Ba2Ge2OS4Se2Zn (#113) / r²SCAN / volume 26.0 Å3/atom